{"formula": "the reaction cyclo[C(CCH)CCHCHCH]* → cyclo[C(C)CCHCHCH]* + CH* on Al/Ni-terminated NiAl(110)", "xc": "optB88-vdW//rev-vdW-DF2", "remark": "the same calculation in rev-vdW-DF2 missed its lab check", "activation barrier from the adsorbed reactant [eV]": 1.47}
{"formula": "gas-phase reaction [Zn(OtBu)2]2 → 2 Zn(OtBu)2", "xc": "r2SCAN-D4//PBE0-D3(BJ)", "remark": "not checked against measurements", "dissociation enthalpy at 298 K [kJ/mol]": 169.6}
{"formula": "gaseous SnH3(NMe2)", "case": "name: (dimethylamido)trihydridotin", "xc": "CCSD(T)//ωB97X-D3(BJ)", "remark": "not checked against measurements", "vertical ionization energy [eV]": 8.18, "adiabatic ionization energy [eV]": 7.56}
{"formula": "(2×2)-O/Ru(0001) (0.25 ML, hcp hollow)", "case": "C atom (in C6H5S; bonded to H and 2 C, and to O of the surface) of reacted PhSH (split into C6H5S (on O and Ru) and H (on Ru)), at a coverage of 0.99/nm²", "xc": "PBEsol ΔSCF on r2SCAN+rVV10 geometries", "remark": "not checked against measurements; other products may be lower", "core-level C 1s binding-energy shift (relative to C bonded to H and 2 C in gaseous PhSH, 1.39 and 1.40 Å from its heavy neighbours, after adding the adsorbate-free surface's work function) [eV]": 0.62}
{"formula": "monoclinic HfO2", "sg": "P21/c", "case": "La_Hf center, charge state -1", "xc": "hybrid DFT (HSE06)", "distance from La to O (the 4th nearest O) [Å]": 2.38, "stretching force constant between La and O (the 4th nearest O) [eV/Å²]": 3.7, "distance from La to O (the 5th to 6th nearest O) [Å]": 2.41, "stretching force constant between La and O (the 5th to 6th nearest O) [eV/Å²]": 3.3, "distance from La to O (the 7th nearest O) [Å]": 2.42, "stretching force constant between La and O (the 7th nearest O) [eV/Å²]": 3.3}
{"formula": "amorphous In-Ga-Zn oxide (In:Ga:Zn = 3:1:1)", "case": "In atom (bonded to 5 O; 2.92 Å from the defect) at an O vacancy holding two H (charge +2; as one H on metal and a hydroxyl; the missing O was bonded to 1 In and 3 Zn; nearest metals In at 2.0 Å, Zn at 2.1 Å, Zn at 2.3 Å, Zn at 2.8 Å and Zn at 3.1 Å)", "xc": "LAK on r2SCAN geometries", "remark": "such values missed their lab check, which had only other elements; a learned potential made the glass", "quadrupole coupling C_Q of ¹¹⁵In [MHz]": 231}
{"formula": "bare wurtzite ZnO(10-10)", "case": "reaction MoO2Cl2 → MoO2Cl* + Cl* (dissociative adsorption), 1.34 nm² cell", "xc": "ωB97M-V//r2SCAN+rVV10", "remark": "not checked against measurements", "adsorption energy before reaction (negative if bound) [eV]": -2.53, "reaction energy (from the separated reactants to the product) [eV]": -3.19}
{"formula": "α-phase Al2O3(0001) surface after hydroxylation, with an areal density of bridging OH of 15.3 nm⁻²", "case": "reaction O-H* + Ru(EtCp)(dmpd) → O-Ru(EtCp)* + Hdmpd (first ligand exchange; dmpd = 2,4-dimethylpentadienyl), 1.37 nm² supercell", "xc": "rev-vdW-DF2//r2SCAN+rVV10", "remark": "r2SCAN+rVV10 missed its lab check on barriers; a higher saddle may lie on the way; a lower path may exist; the saddle covers only part of the step", "activation barrier (from the adsorbed state) [eV]": 2.88, "transition-state energy (relative to the separated reactants) [eV]": 1.97, "reverse barrier (from the adsorbed products) [eV]": 0.65}
{"formula": "amorphous mixed oxide of indium, gallium and zinc in the atomic proportions 1:2:1", "case": "O atom (neighbours Ga at 1.83 Å (which has 3 O), Ga at 1.90 Å (4 O), Zn at 2.04 Å (4 O); 2.46 Å from the defect) at an O vacancy holding two H (charge 0; as two H on metals; the missing O was bonded to 1 In, 2 Ga and 1 Zn; nearest metals Ga at 1.8 Å, Ga at 2.1 Å, In at 2.1 Å, Zn at 2.6 Å and Zn at 3.6 Å)", "xc": "r2SCAN ΔSCF", "remark": "not checked against measurements; a learned potential made the glass", "core-level O 1s binding-energy shift (relative to its element's mean in the defect-free film) [eV]": -0.45}
{"formula": "gas-phase reaction Ru(EtCp)Et(CO)2 + NH3 → RuEt(NH2)(CO)2 + EtCpH", "xc": "CCSD(T)//PBE0-D3(BJ)", "remark": "not checked against measurements", "reaction enthalpy at 298 K [kJ/mol]": 214.9}
{"formula": "MoSi2", "sg": "I4/mmm", "case": "O atoms dispersed at random in the lattice interstices, N_defects/N_sites = 3.2/100", "xc": "DFT (PBEsol)", "shortest distance from O to the nearest O [Å]": 2.33, "shortest distance from O to the nearest Mo [Å]": 2.02, "shortest distance from O to the nearest Si [Å]": 1.65, "shortest distance from Mo to the nearest Mo [Å]": 3.01, "shortest distance from Mo to the nearest Si [Å]": 2.41, "shortest distance from Si to the nearest Si [Å]": 2.33}
{"formula": "amorphous In-Ga-O with In:Ga = 1:2", "case": "Ga atom (bonded to 4 O at 1.81 to 1.90 Å) (the higher in coupling of 2 such), quenched, defect-free, sample ID 1", "xc": "LAK on r2SCAN geometries", "remark": "such values missed their lab check; a learned potential made the glass", "quadrupole coupling C_Q of ⁷¹Ga [MHz]": 15.7}
{"formula": "Si(100)-(2×1), with one F on each dimer atom", "case": "etch step (*Si)2(*SiF)SiF + HF(g) → (*Si)(*SiF)SiF2 + *SiH (HF breaking the Si-Si back bond; biaxially strained by -2%), 1.14 nm² cell", "xc": "r2SCAN+rVV10", "length of the new Si-F bond in the product [Å]": 1.59, "length of the new Si-H bond in the product [Å]": 1.49}
{"formula": "the reaction SiBr2CH3* → CH3* + SiBr2* on Si-terminated TiSi(210) (axes b < c < a)", "xc": "rev-vdW-DF2", "remark": "this method missed its lab check", "activation barrier from the adsorbed reactant [eV]": 1.41}
{"formula": "CH2NH* → CH2* + NH* on Ir(111)", "xc": "harmonic transition-state theory on rev-vdW-DF2", "remark": "this method missed its lab check on barriers", "log10 of the forward rate constant in s⁻¹ (200 °C)": -0.6, "log10 of the forward rate constant in s⁻¹ (300 °C)": 2.0, "log10 of the forward rate constant in s⁻¹ (400 °C)": 3.8, "log10 of the backward rate constant in s⁻¹ (300 °C, per site at unit coverages)": 0.2, "log10 of the reaction probability per collision from the gas (300 °C)": -0.3}
{"formula": "tetragonal BaTiO3", "sg": "P4mm", "case": "Sb on Ti's site", "xc": "DFT (r2SCAN)", "remark": "the perfect host is probably unstable at 0 K", "Bader charge of the Sb atom (defect charge +1) [e]": 3.07}
{"formula": "Rb2Hg7", "sg": "P-3m1", "case": "at the r2SCAN equilibrium geometry", "xc": "PBEsol + Boltzmann transport with a constant mean free path", "remark": "the same calculation in r2SCAN missed its lab check", "ordinary weak-field Hall coefficient at 295 K (negative if electron-like) (field along a) [×10⁻¹⁰ m³/C]": -3.54, "ordinary weak-field Hall coefficient at 295 K (negative if electron-like) (field along c) [×10⁻¹⁰ m³/C]": 2.91, "ordinary weak-field Hall coefficient at 295 K (negative if electron-like) (averaged over directions) [×10⁻¹⁰ m³/C]": -1.39}
{"formula": "OH-terminated amorphous SiO2 (4.1 OH nm⁻²)", "case": "surface O atom (bonded to H and Si, and to Ta of the adsorbate; donating an H bond to O; 0.1 Å below the adsorbate-free surface's top heavy atom) beside intact adsorbed TaCl5, at a coverage of 0.69/nm²", "xc": "r2SCAN ΔSCF on r2SCAN+rVV10 geometries", "remark": "its lab check passed, but had no case like this; one small patch, and a learned potential made the glass; the surface is metastable, as it has a lower form", "core-level O 1s binding energy (from the vacuum level of the adsorbate-free surface, calibrated to one measured line) [eV]": 538.70, "core-level O 1s binding-energy shift (relative to the substrate's own line) [eV]": 0.49, "initial-state part of the O 1s shift (relative to the substrate's own line) [eV]": 0.67, "final-state (screening) part of the O 1s shift (relative to the substrate's own line) [eV]": -0.18}
{"formula": "pseudomorphic rhodium on nickel (111)", "xc": "RPBE", "remark": "the same calculation in r2SCAN+rVV10 missed its lab check on wetting", "energy per atom to add monolayer 2 from the unstrained bulk metal [eV]": 0.45, "energy per atom to add monolayer 3 from the unstrained bulk metal [eV]": 0.43, "energy per atom to bury the first monolayer under the substrate's top layer [eV]": 0.13}
{"formula": "Si0.5Ge0.5(100)-(2×1):H (one H per dimer atom)", "case": "etch step (*Ge)2(*GeH)SiF + HF(g) → (*Ge)(*GeH)SiF2 + *GeH (HF breaking the Si-Ge back bond), fourfold-coordinated Si, initially 1.61 Å from F and 2.38/2.39/2.45 Å from its Ge neighbors, 2.39 Å bond dissociates, 1.22 nm² simulation cell", "xc": "r2SCAN+rVV10", "remark": "not checked against measurements; one random arrangement of the alloy", "adsorption energy before reaction (negative if bound) [eV]": -0.38, "reaction energy (from the separated reactants to the product) [eV]": -0.84}
{"formula": "Pca21-Hf0.5Zr0.5O2 90° domain wall (head-to-tail, (101) plane)", "case": "a twin that exchanges a and c, by the operation (c,b,a), cations ordered in planes that alternate along b", "xc": "r2SCAN+rVV10", "remark": "not checked against measurements", "wall energy [mJ/m²]": 369.6, "barrier for the whole wall to move one step (with oxygen staying in its cation tetrahedron) [mJ/m²]": 148.9, "field that removes the barrier for the whole wall to move at 0 K (with oxygen staying in its cation tetrahedron) [MV/cm]": 13, "change in polarization across the wall (with oxygen staying in its cation tetrahedron) [μC/cm²]": 75.0, "expansion across the wall [pm]": -2}
{"formula": "decomposition of chemisorbed or physisorbed CHOH to surface-bound HCO and H on Al/Sc-terminated Al3Sc(111)", "xc": "rev-vdW-DF2", "remark": "this method missed its lab check", "activation barrier from the adsorbed reactant [eV]": 0.67}
{"formula": "wurtzite AlN co-doped with Ca (16.7% of cation sites) and Zr (16.7% of cation sites)", "case": "(0001) growth plane, 0% biaxial strain, disorder represented by a single quasi-random Al32Ca8Zr8N48 supercell", "xc": "r2SCAN+rVV10", "mean Born effective charge of Al (perpendicular to c) [e]": 2.64, "mean Born effective charge of Al (along c) [e]": 2.74, "mean Born effective charge of Ca (perpendicular to c) [e]": 2.18, "mean Born effective charge of Ca (along c) [e]": 2.25, "mean Born effective charge of Zr (perpendicular to c) [e]": 3.78, "mean Born effective charge of Zr (along c) [e]": 4.03}
{"formula": "clean TiN(100) surface", "case": "reaction Ru(chd)(CO)3 → RuC9H8O3* (in which its C bonds to the surface's N; Ru(chd)(CO)3 = tricarbonyl(1,3-cyclohexadiene)ruthenium), surface cell area 1.16 nm²", "xc": "optB88-vdW//r2SCAN+rVV10", "remark": "not checked against measurements", "reaction energy (from the separated reactants to the adsorbed products) [eV]": -1.19}